MgSc₂Ni in P4/mmm, tetragonal | LDA | mean atomic volume: 18.2 Å^3/atom